Computed values

Formula	Case	Functional	Remark	log10 of the equilibrium site occupancy (fraction of sites) by the intact molecule at 250 °C, neglecting reactions
amorphous SiO₂ surface with an OH density of 4.1 nm⁻²	tricarbonyl(trimethylenemethane)ruthenium adsorbed, 1.45 nm² slab cell, gas phase at 10 Pa	transition-state theory on HSE06-D3(BJ)//r²SCAN+rVV10	not checked against measurements; one patch of a glass that a learned potential made; the reference surface relaxed to a lower form; the slab has a lower form	-5.6